Computed values

## Al4Ca [I4/mmm], r2SCAN-relaxed structure
r²SCAN results
Sharvin conductance per unit area through the (001) plane: 0.257 ×10¹⁵ S/m²
Sharvin conductance per unit area through the (100) plane: 0.446 ×10¹⁵ S/m²
Sharvin conductance per unit area through the (110) plane: 0.449 ×10¹⁵ S/m²
Sharvin conductance per unit area through the (101) plane: 0.425 ×10¹⁵ S/m²
Sharvin conductance per unit area through the (111) plane: 0.438 ×10¹⁵ S/m²

## L21 ScNi2In, r2SCAN-relaxed structure
GGA-PBEsol results
Sharvin conductance per unit area through the (001) plane: 0.740 ×10¹⁵ S/m²
Sharvin conductance per unit area through the (110) plane: 0.821 ×10¹⁵ S/m²
Sharvin conductance per unit area through the (111) plane: 0.880 ×10¹⁵ S/m²

## NaBa2O [Cmme], relaxed using the r2SCAN functional, a the shortest axis and b the longest
GGA-PBEsol results
remark: without dispersion, so weakly bound layers or chains may lie too far apart
Sharvin conductance per unit area through the (111) plane: 0.185 ×10¹⁵ S/m²

## Pd5Ga3 [Pbam], r2SCAN-relaxed structure, c < a < b
LAK results
Sharvin conductance per unit area through the (111) plane: 0.454 ×10¹⁵ S/m²

## C40 NbSi2 [P6222], r2SCAN structure
LAK results
Sharvin conductance per unit area through the (0001) plane: 0.343 ×10¹⁵ S/m²
Sharvin conductance per unit area through the (10-10) plane: 0.354 ×10¹⁵ S/m²
Sharvin conductance per unit area through the (11-20) plane: 0.368 ×10¹⁵ S/m²
Sharvin conductance per unit area through the (10-11) plane: 0.379 ×10¹⁵ S/m²

## CsCl-type TiRh, r2SCAN-relaxed structure
LAK results
remark: the lattice has imaginary phonons at 295 K in one or more functionals
Sharvin conductance per unit area through the (001) plane: 1.36 ×10¹⁵ S/m²
Sharvin conductance per unit area through the (110) plane: 1.38 ×10¹⁵ S/m²
Sharvin conductance per unit area through the (111) plane: 1.40 ×10¹⁵ S/m²

## Zr9Pt11 [I4/m], r2SCAN-relaxed structure
r²SCAN results
Sharvin conductance per unit area through the (001) plane: 0.365 ×10¹⁵ S/m²
Sharvin conductance per unit area through the (100) plane: 0.308 ×10¹⁵ S/m²
Sharvin conductance per unit area through the (110) plane: 0.302 ×10¹⁵ S/m²
Sharvin conductance per unit area through the (101) plane: 0.347 ×10¹⁵ S/m²
Sharvin conductance per unit area through the (111) plane: 0.337 ×10¹⁵ S/m²

## Lu2Pt [Pnma], crystal structure from r2SCAN, cell edges b, a, c in order of increasing length
LAK results
Sharvin conductance per unit area through the (001) plane: 0.342 ×10¹⁵ S/m²
Sharvin conductance per unit area through the (100) plane: 0.224 ×10¹⁵ S/m²
Sharvin conductance per unit area through the (010) plane: 0.415 ×10¹⁵ S/m²
Sharvin conductance per unit area through the (110) plane: 0.366 ×10¹⁵ S/m²
Sharvin conductance per unit area through the (101) plane: 0.272 ×10¹⁵ S/m²
Sharvin conductance per unit area through the (011) plane: 0.389 ×10¹⁵ S/m²

## HfWSi [Pnma], crystal structure from r2SCAN, cell edges b, a, c in order of increasing length
r²SCAN results
Sharvin conductance per unit area through the (001) plane: 0.364 ×10¹⁵ S/m²
Sharvin conductance per unit area through the (100) plane: 0.424 ×10¹⁵ S/m²
Sharvin conductance per unit area through the (010) plane: 0.309 ×10¹⁵ S/m²
Sharvin conductance per unit area through the (110) plane: 0.330 ×10¹⁵ S/m²
Sharvin conductance per unit area through the (101) plane: 0.396 ×10¹⁵ S/m²
Sharvin conductance per unit area through the (011) plane: 0.309 ×10¹⁵ S/m²

## ZrIn3 [I4/mmm], r2SCAN-relaxed structure
r²SCAN results
Sharvin conductance per unit area through the (001) plane: 0.239 ×10¹⁵ S/m²
Sharvin conductance per unit area through the (100) plane: 0.375 ×10¹⁵ S/m²
Sharvin conductance per unit area through the (110) plane: 0.380 ×10¹⁵ S/m²
Sharvin conductance per unit area through the (101) plane: 0.371 ×10¹⁵ S/m²
Sharvin conductance per unit area through the (111) plane: 0.377 ×10¹⁵ S/m²

## AlB2 [P6/mmm]
GGA-PBEsol results
remark: not checked against measurements
Sharvin conductance per unit area through the (0001) plane: 1.02 ×10¹⁵ S/m²
Sharvin conductance per unit area through the (10-10) plane: 0.768 ×10¹⁵ S/m²
Sharvin conductance per unit area through the (11-20) plane: 0.730 ×10¹⁵ S/m²
Sharvin conductance per unit area through the (10-11) plane: 0.839 ×10¹⁵ S/m²
mean ballistic G/A, averaged over all planes: 0.836 ×10¹⁵ S/m²

## ScPtSi [Pnma], crystal structure from r2SCAN, cell edges b, a, c in order of increasing length
HSE results
Sharvin conductance per unit area through the (111) plane: 0.490 ×10¹⁵ S/m²

## B2 AuCd [Pm-3m]
RPBE results
remark: not checked against measurements; the lattice has imaginary phonons at 295 K in one or more functionals
Sharvin conductance per unit area through the (001) plane: 0.793 ×10¹⁵ S/m²
Sharvin conductance per unit area through the (110) plane: 0.773 ×10¹⁵ S/m²
Sharvin conductance per unit area through the (111) plane: 0.803 ×10¹⁵ S/m²
mean ballistic G/A, averaged over all planes: 0.784 ×10¹⁵ S/m²

## Ti2Cu [I4/mmm], r2SCAN structure
LAK results
Sharvin conductance per unit area through the (001) plane: 0.318 ×10¹⁵ S/m²
Sharvin conductance per unit area through the (100) plane: 0.446 ×10¹⁵ S/m²
Sharvin conductance per unit area through the (110) plane: 0.465 ×10¹⁵ S/m²
Sharvin conductance per unit area through the (101) plane: 0.439 ×10¹⁵ S/m²
Sharvin conductance per unit area through the (111) plane: 0.462 ×10¹⁵ S/m²

## Na2AuSn3 [P6_3/mmc], r2SCAN-relaxed structure
GGA-PBEsol results
Sharvin conductance per unit area through the (0001) plane: 0.168 ×10¹⁵ S/m²
Sharvin conductance per unit area through the (10-10) plane: 0.152 ×10¹⁵ S/m²
Sharvin conductance per unit area through the (11-20) plane: 0.158 ×10¹⁵ S/m²
Sharvin conductance per unit area through the (10-11) plane: 0.159 ×10¹⁵ S/m²

## LiRhGa2 [Fm-3m], r2SCAN-relaxed structure
LAK results
Sharvin conductance per unit area through the (001) plane: 0.918 ×10¹⁵ S/m²
Sharvin conductance per unit area through the (110) plane: 0.888 ×10¹⁵ S/m²
Sharvin conductance per unit area through the (111) plane: 0.920 ×10¹⁵ S/m²

## Sc3As2 [Pnma], crystal structure from r2SCAN, cell edges b, a, c in order of increasing length
LAK results
Sharvin conductance per unit area through the (111) plane: 0.306 ×10¹⁵ S/m²

## Rh2Ge [Pnma], r2SCAN structure, axes b < a < c
r2SCAN with spin–orbit coupling results
Sharvin conductance per unit area through the (001) plane: 0.503 ×10¹⁵ S/m²
Sharvin conductance per unit area through the (100) plane: 0.469 ×10¹⁵ S/m²
Sharvin conductance per unit area through the (010) plane: 0.462 ×10¹⁵ S/m²
Sharvin conductance per unit area through the (110) plane: 0.471 ×10¹⁵ S/m²
Sharvin conductance per unit area through the (101) plane: 0.492 ×10¹⁵ S/m²
Sharvin conductance per unit area through the (011) plane: 0.493 ×10¹⁵ S/m²

## Zr2Au2In [P4/mbm], r2SCAN-relaxed structure
HSE results
Sharvin conductance per unit area through the (001) plane: 0.509 ×10¹⁵ S/m²
Sharvin conductance per unit area through the (100) plane: 0.301 ×10¹⁵ S/m²
Sharvin conductance per unit area through the (110) plane: 0.290 ×10¹⁵ S/m²
Sharvin conductance per unit area through the (101) plane: 0.490 ×10¹⁵ S/m²
Sharvin conductance per unit area through the (111) plane: 0.470 ×10¹⁵ S/m²

## ZrMoGe [Pnma], crystal structure from r2SCAN, cell edges b, a, c in order of increasing length
LAK results
Sharvin conductance per unit area through the (001) plane: 0.335 ×10¹⁵ S/m²
Sharvin conductance per unit area through the (100) plane: 0.366 ×10¹⁵ S/m²
Sharvin conductance per unit area through the (010) plane: 0.270 ×10¹⁵ S/m²
Sharvin conductance per unit area through the (110) plane: 0.285 ×10¹⁵ S/m²
Sharvin conductance per unit area through the (101) plane: 0.347 ×10¹⁵ S/m²
Sharvin conductance per unit area through the (011) plane: 0.275 ×10¹⁵ S/m²

## Sr2Cu6P5 [I4/mmm], r2SCAN structure
LAK results
Sharvin conductance per unit area through the (001) plane: 0.180 ×10¹⁵ S/m²
Sharvin conductance per unit area through the (100) plane: 0.241 ×10¹⁵ S/m²
Sharvin conductance per unit area through the (110) plane: 0.231 ×10¹⁵ S/m²
Sharvin conductance per unit area through the (101) plane: 0.241 ×10¹⁵ S/m²
Sharvin conductance per unit area through the (111) plane: 0.231 ×10¹⁵ S/m²

## AlB2-type NbB2
r²SCAN results
remark: not checked against measurements
Sharvin conductance per unit area through the (0001) plane: 1.26 ×10¹⁵ S/m²
Sharvin conductance per unit area through the (10-10) plane: 1.24 ×10¹⁵ S/m²
Sharvin conductance per unit area through the (11-20) plane: 1.25 ×10¹⁵ S/m²
Sharvin conductance per unit area through the (10-11) plane: 1.24 ×10¹⁵ S/m²
mean ballistic G/A, averaged over all planes: 1.24 ×10¹⁵ S/m²

## ZrRuSi [P-62m], r2SCAN-relaxed structure
HSE results
Sharvin conductance per unit area through the (0001) plane: 0.799 ×10¹⁵ S/m²
Sharvin conductance per unit area through the (10-10) plane: 0.202 ×10¹⁵ S/m²
Sharvin conductance per unit area through the (11-20) plane: 0.200 ×10¹⁵ S/m²
Sharvin conductance per unit area through the (10-11) plane: 0.700 ×10¹⁵ S/m²

## LaAuCd [P-62m], r2SCAN-relaxed structure
GGA-PBEsol results
Sharvin conductance per unit area through the (0001) plane: 0.530 ×10¹⁵ S/m²
Sharvin conductance per unit area through the (10-10) plane: 0.410 ×10¹⁵ S/m²
Sharvin conductance per unit area through the (11-20) plane: 0.408 ×10¹⁵ S/m²
Sharvin conductance per unit area through the (10-11) plane: 0.520 ×10¹⁵ S/m²

## YNi2B2C [I4/mmm], r2SCAN-relaxed structure
LAK results
Sharvin conductance per unit area through the (001) plane: 0.676 ×10¹⁵ S/m²
Sharvin conductance per unit area through the (100) plane: 0.749 ×10¹⁵ S/m²
Sharvin conductance per unit area through the (110) plane: 0.802 ×10¹⁵ S/m²
Sharvin conductance per unit area through the (101) plane: 0.754 ×10¹⁵ S/m²
Sharvin conductance per unit area through the (111) plane: 0.792 ×10¹⁵ S/m²

## W3NiB3 [Cmcm], structure optimized with r2SCAN, axes chosen so that c > b > a
GGA-PBEsol results
Sharvin conductance per unit area through the (111) plane: 0.497 ×10¹⁵ S/m²

## Chevrel-phase LuMo6Se8, r2SCAN-relaxed structure
LAK results
Sharvin conductance per unit area through the (0001) plane: 0.228 ×10¹⁵ S/m²
Sharvin conductance per unit area through the (10-10) plane: 0.0903 ×10¹⁵ S/m²
Sharvin conductance per unit area through the (11-20) plane: 0.0916 ×10¹⁵ S/m²
Sharvin conductance per unit area through the (10-11) plane: 0.149 ×10¹⁵ S/m²

## α-V2C, relaxed using the r2SCAN functional, a the shortest axis and b the longest
r²SCAN results
Sharvin conductance per unit area through the (111) plane: 0.391 ×10¹⁵ S/m²

## SrZnSb2 [Pnma], r2SCAN-optimized geometry with lattice parameters b < c < a
r2SCAN with spin–orbit coupling results
remark: without dispersion, so weakly bound layers or chains may lie too far apart; its Fermi surface is small, so slight doping could change this greatly
Sharvin conductance per unit area through the (111) plane: 0.0150 ×10¹⁵ S/m²

## orthorhombic TaNi3, relaxed using the r2SCAN functional, a the shortest axis and b the longest
r2SCAN with spin–orbit coupling results
Sharvin conductance per unit area through the (001) plane: 0.318 ×10¹⁵ S/m²
Sharvin conductance per unit area through the (100) plane: 0.559 ×10¹⁵ S/m²
Sharvin conductance per unit area through the (010) plane: 0.659 ×10¹⁵ S/m²
Sharvin conductance per unit area through the (110) plane: 0.570 ×10¹⁵ S/m²
Sharvin conductance per unit area through the (101) plane: 0.497 ×10¹⁵ S/m²
Sharvin conductance per unit area through the (011) plane: 0.515 ×10¹⁵ S/m²

## LiCu2Si [Fm-3m]
r2SCAN with spin–orbit coupling results
remark: not checked against measurements
Sharvin conductance per unit area through the (001) plane: 0.813 ×10¹⁵ S/m²
Sharvin conductance per unit area through the (110) plane: 0.816 ×10¹⁵ S/m²
Sharvin conductance per unit area through the (111) plane: 0.838 ×10¹⁵ S/m²
mean ballistic G/A, averaged over all planes: 0.823 ×10¹⁵ S/m²

## hexagonal PtPb, r2SCAN-relaxed structure
GGA-PBEsol results
Sharvin conductance per unit area through the (0001) plane: 0.618 ×10¹⁵ S/m²
Sharvin conductance per unit area through the (10-10) plane: 0.816 ×10¹⁵ S/m²
Sharvin conductance per unit area through the (11-20) plane: 0.812 ×10¹⁵ S/m²
Sharvin conductance per unit area through the (10-11) plane: 0.750 ×10¹⁵ S/m²